{"compound": "CoCu₃Al₃", "space_group": "R3m", "method": "r²SCAN+rVV10", "density of electronic states g(E) within roughly 0.2 eV on either side of the Fermi level [states/eV per atom]": 0.428, "spin polarization around the Fermi energy [%]": -35.19, "largest local spin magnetic moment μ_spin [μB]": 1.143}
{"compound": "Mg₂IrZnO₆", "space_group": "R3", "system": "shear strain of +4.5% between the [112̄0] and [0001] directions", "method": "optB88-vdW", "density of electronic states g(E) within roughly 0.2 eV on either side of the Fermi level [states/eV per atom]": 0.707}